Formula  Space group  Method  Result
BaNi2Ge2  I4/mmm  r2SCAN+rVV10  density 6.66 g/cm³; cohesive energy 4.53 eV/atom; states at Fermi level 0.533 per eV per atom
Heusler Co2TiGe  -  r2SCAN  density 8.10 g/cm³; energy above competing phases -51 meV/atom; cohesive energy 4.99 eV/atom; states at Fermi level 0.20 per eV per atom